We ran transition-state theory on ωB97M-V//r²SCAN+rVV10 on the reaction AlMe3 → AlC2H6* + CH3* (AlMe3 = trimethylaluminium) on non-crystalline SiO$_{2}$ with 4.1 surface OH groups per square nanometer (1.45 nm² periodic slab, gas held at 10 Pa) (remark: r2SCAN+rVV10 missed its lab check on sticking probabilities; one patch of a glass that a learned potential made; the slab has a lower form; with estimated vibrations) and found that its log10 of the rate constant of the reaction from the adsorbed state in s⁻¹ (250 °C) is -12.1.